DFT results

Formula	System	Method	Remark	Result
hydrogen interstitial (H_i) in a-In-Ga-Zn-O with In:Ga:Zn = 3:2:1	averaged over samples	r2SCAN + transition-state theory	a learned potential made the glass; the activation energy is too high, to judge by measurements	Arrhenius Ea of defect diffusivity D, charge +1, 100–400 °C 1.13 eV
interstitial H in a-InGaZnO4 cooled at a rate of 3 K ps⁻¹	S8 (168-atom structural model)	HSE06 + transition-state theory with r2SCAN prefactors	a learned potential made the glass; the activation energy is too high, to judge by measurements	Arrhenius Ea of defect diffusivity D, charge +1, 100–400 °C 1.29 eV; log10 of the frequency factor D0 for diffusion in cm²/s, charge +1, 100–400 °C -1.6
interstitial H in non-crystalline In-Zn oxide of metal ratio In:Zn = 1:2	S3 (156-atom structural model)	HISS + transition-state theory with r2SCAN prefactors	a learned potential made the glass; the activation energy is too high, to judge by measurements; the highest saddle's energy is only estimated	Arrhenius Ea of defect diffusivity D, charge +1, 100–400 °C 1.43 eV; log10 of the frequency factor D0 for diffusion in cm²/s, charge +1, 100–400 °C -0.7
V_O in a-In-Ga-O (In:Ga = 2:1)	averaged over samples	HSE06 + transition-state theory with r2SCAN prefactors	a learned potential made the glass; not checked against measurements	Arrhenius Ea of defect diffusivity D, charge +2, 100–400 °C 1.31 eV
hydrogen interstitial (H_i) in a-In-Ga-Zn-O with In:Ga:Zn = 3:1:1	S8 (168-atom structural model)	DD-PBE0 + transition-state theory with r2SCAN prefactors	a learned potential made the glass; the activation energy is too high, to judge by measurements	Arrhenius Ea of defect diffusivity D, charge +1, 100–400 °C 1.48 eV; log10 of the frequency factor D0 for diffusion in cm²/s, charge +1, 100–400 °C -0.4
hydrogen interstitial (H_i) in a-In-Ga-Zn-O with In:Ga:Zn = 1:1:2	averaged over samples	HSE06 + transition-state theory with r2SCAN prefactors	a learned potential made the glass; the activation energy is too high, to judge by measurements	Arrhenius Ea of defect diffusivity D, charge +1, 100–400 °C 1.20 eV
an O vacancy in amorphous In-Zn oxide (In:Zn = 2:1)	168-atom sample no. 3	HISS + transition-state theory with r2SCAN prefactors	a learned potential made the glass; not checked against measurements; the highest saddle's energy is only estimated; corrected for the glass's own relaxation; a lower path may be missing	Arrhenius Ea of defect diffusivity D, charge +2, 100–400 °C 1.30 eV; log10 of the frequency factor D0 for diffusion in cm²/s, charge +2, 100–400 °C -1.0
vacant O site in amorphous In–Ga–Zn oxide (In:Ga:Zn = 5:1:3)	S2 (168-atom structural model)	r2SCAN + transition-state theory	a learned potential made the glass; not checked against measurements; corrected for the glass's own relaxation	Arrhenius Ea of defect diffusivity D, charge +2, 100–400 °C 1.14 eV; log10 of the frequency factor D0 for diffusion in cm²/s, charge +2, 100–400 °C -2.4
V_O in a-In-Zn-O (In:Zn = 1:5)	S4 (150-atom structural model)	DD-PBE0 + transition-state theory with r2SCAN prefactors	a learned potential made the glass; not checked against measurements; the highest saddle's energy is only estimated	Arrhenius Ea of defect diffusivity D, charge +2, 100–400 °C 1.21 eV; log10 of the frequency factor D0 for diffusion in cm²/s, charge +2, 100–400 °C -0.9
an O vacancy in amorphous In-Ga-Zn oxide (In:Ga:Zn = 1:1:4)	156-atom sample no. 6	HISS + transition-state theory with r2SCAN prefactors	a learned potential made the glass; not checked against measurements; corrected for the glass's own relaxation	Arrhenius Ea of defect diffusivity D, charge +2, 100–400 °C 1.94 eV; log10 of the frequency factor D0 for diffusion in cm²/s, charge +2, 100–400 °C -2.0
hydrogen interstitial (H_i) in a-In-Ga-Zn-O with In:Ga:Zn = 2:2:1	S3 (168-atom structural model)	r2SCAN + transition-state theory	a learned potential made the glass; the activation energy is too high, to judge by measurements	Arrhenius Ea of defect diffusivity D, charge +1, 100–400 °C 1.21 eV; log10 of the frequency factor D0 for diffusion in cm²/s, charge +1, 100–400 °C -1.8
interstitial H in non-crystalline Ga-Zn oxide of metal ratio Ga:Zn = 1:2	S5 (156-atom structural model)	HSE06 + transition-state theory with r2SCAN prefactors	a learned potential made the glass; the activation energy is too high, to judge by measurements	Arrhenius Ea of defect diffusivity D, charge +1, 100–400 °C 1.37 eV; log10 of the frequency factor D0 for diffusion in cm²/s, charge +1, 100–400 °C -1.8
interstitial H in amorphous In-Ga-Zn oxide (In:Ga:Zn = 5:1:6)	162-atom sample no. 6	HISS + transition-state theory with r2SCAN prefactors	a learned potential made the glass; the activation energy is too high, to judge by measurements	Arrhenius Ea of defect diffusivity D, charge +1, 100–400 °C 1.17 eV; log10 of the frequency factor D0 for diffusion in cm²/s, charge +1, 100–400 °C -0.9
interstitial H in amorphous In-Ga-Zn oxide (In:Ga:Zn = 2:1:2)	161-atom sample no. 2	DD-PBE0 + transition-state theory with r2SCAN prefactors	a learned potential made the glass; the activation energy is too high, to judge by measurements	Arrhenius Ea of defect diffusivity D, charge +1, 100–400 °C 1.54 eV; log10 of the frequency factor D0 for diffusion in cm²/s, charge +1, 100–400 °C -0.8
interstitial H in non-crystalline In-Ga oxide of metal ratio In:Ga = 3:1	S5 (180-atom structural model)	HSE06 + transition-state theory with r2SCAN prefactors	a learned potential made the glass; the activation energy is too high, to judge by measurements	Arrhenius Ea of defect diffusivity D, charge +1, 100–400 °C 1.56 eV; log10 of the frequency factor D0 for diffusion in cm²/s, charge +1, 100–400 °C -1.2
V_O in a-In-Ga-O (In:Ga = 1:1)	S3 (180-atom structural model)	r2SCAN + transition-state theory	a learned potential made the glass; not checked against measurements; corrected for the glass's own relaxation	Arrhenius Ea of defect diffusivity D, charge +2, 100–400 °C 1.75 eV; log10 of the frequency factor D0 for diffusion in cm²/s, charge +2, 100–400 °C -0.7